Simulation summary

At the r2SCAN+rVV10 level, pyrite-type CdSe2 [Pa-3] shows a bulk modulus of 60 GPa.
At the r2SCAN level, Cs2RbCaF5 [Immm] shows a formation energy per atom of -3.31 eV atom⁻¹.